| compound | space group | case | theory | remark | result | expt. |
|---|---|---|---|---|---|---|
| Al₂NbRh₄Ti | Pmm2, #25 | - | r²SCAN+rVV10 | doubtful: it includes the strain energy of another functional's geometry | formation energy -0.67 eV per atom | - |
| Bi2Sb2SeS3Te2 | - | sheet | revPBE | doubtful | ionization potential 5.68 eV | - |
| Al₂C₂Nb₃Ti | P3̄m1, #164 | +1% biaxial strain in the (0001) plane | PET-OMAD-S (machine-learned potential) | - | volume 14.3 Å³ per atom | - |
| Mo₂Si₈TaW | Pmmm, #47 | - | PET-OMat-S (machine-learned potential) | - | volume 13.9 Å³ per atom | - |
| Li₄Sr | P6₃/mmc, #194 | - | PET-OMat-S (machine-learned potential) | - | formation energy 0.00 eV per atom | - |
| O3-CrNaO₂ | - | on the lattice of NaMoO2 | DFT (PBEsol) | - | mean distance to the nearest neighbour 2.101 Å; mean distance from the Cr site to its 6 nearest neighbours 1.986 Å | - |
| CdZnNb2S7 | C2 | -1.5% biaxial strain in the (001) plane | DFT (PBEsol) | - | longest distance from S to its first shell of neighbours 2.582 Å; strain normal to the (001) plane 1.657 % | - |
| NbSe₄W | P6̄m2, #187 | on the lattice of NbWS4 | DFT (PBE) | - | density of states within about 0.2 eV of the Fermi level 0.469 states/eV per atom | - |
| tetragonal MoNiO₆Sr₂ | - | +3% uniaxial strain along [100], other dimensions held | r²SCAN+rVV10 | - | net magnetic moment 0.20 μB per atom | - |
| Ni₅Pt₃Si₄ | P3m1, #156 | - | DFT (PBEsol) | - | density of states within about 0.4 eV of the Fermi level 0.420 states/eV per atom | - |
| Al₃N₆Sc₂Y | C2/m, #12 | -1% biaxial strain in the (001) plane | PET-OMAD-S (machine-learned potential) | - | energy relative to the unstrained cell 3.026 meV/atom; mean in-plane stress, positive in tension -4.757 GPa | - |
| O₈Si₃Ti | P4̄3m, #215 | - | DFT (PBEsol) | doubtful | mean electron effective mass 1.61 electron masses | - |
| In₄SSe₃ | P3m1, #156 | - | PBE+D3(BJ) | - | volume 28.2 Å³ per atom | - |
| Cr | Im-3m | - | AM05 | - | bulk modulus 296 GPa | bulk modulus = 162 GPa (bcc, 298 K, from elastic constants) |
| calcite-type CMnO₃ | - | +2% biaxial strain in the (10-10) plane | DFT (r2SCAN) | - | largest spin moment on one atom 4.573 μB; energy relative to the unstrained cell 3.814 meV/atom; mean in-plane stress, positive in tension 3.235 GPa | unstrained CMnO3 (calcite, R-3c): ordered moment = 5 μB (for Mn) |
| CaNiO₆Si₂ | C2/c, #15 | +2% uniaxial strain along [001] | DFT (PBE) | - | longest distance from Si to its first shell of neighbours 1.704 Å; mean transverse strain -0.402 % | - |
| CrO₄Ti | Pmn2₁, #31 | +0.75% shear strain between [010] and [001] | DFT (PBEsol) | - | mean distance to the nearest neighbour 1.879 Å; shortest distance from O to its first shell of neighbours 1.830 Å; longest distance from O to its first shell of neighbours 2.013 Å | - |
| MoSi₂Ti | Pmn2₁, #31 | - | PET-MAD-S 1.6 (machine-learned potential) | doubtful: it relaxed to a cell whose proportions differ from the given one's by over 8% | volume 14.3 Å³ per atom | - |
| In2SbI | P63mc | - | hybrid DFT (HSE06) | - | theoretical smallest direct gap 1.195 eV | - |
| C₅MoSi₄ | P3m1, #156 | - | PW91 | - | density of states within about 0.2 eV of the Fermi level 0.158 states/eV per atom | - |
| GeMgO₂ | C2/m, #12 | - | HSE06@PBE | - | theoretical band gap 3.51 eV | - |
| phenacite-type Ge₃N₄ | - | +1.5% biaxial strain in the (0001) plane, other dimensions held | DFT (PBEsol) | - | mean in-plane stress, positive in tension 6.505 GPa | - |
| HfMoSi₄Zr₂ | Pm, #6 | - | PET-OMat-S (machine-learned potential) | without LO-TO splitting | highest zone-center phonon frequency 401 cm⁻¹ | - |
| BaF₈PbSn₂ | - | two-dimensional structure, +3% biaxial strain in its plane | PBE+D3(BJ) | - | ionization potential 6.03 eV | - |